Computed values

| Formula | Space group | Case | Theory | Surface energy [J/m2] |
|---|---|---|---|---|
| CaIrSn(10-10) surface | P-62m | 12.4 Å film | r2SCAN+SOC | 1.2 |